When trigonal InLiP(01$\bar{1}$3) [#164] is calculated with DFT-r2SCAN, the surface energy is 0.57 J/m^2. We ran a thermal average over PBEsol's bands (fitted to HSE06's) on orthorhombic ZnCd$_2$Se$_2$S [#36] and found that its electron conductivity mass m*$_c$ from the HSE06 band structure is 0.151 mₑ. We ran DFT-r2SCAN on tetragonal Bi$_2$CaSr$_6$F$_{10}$(109) [#139] and found that its surface energy is 0.50 J/m^2. We ran r2SCAN+U on V8O15F [Pmm2] and found that its atomic volume is 10.0 Å³/atom.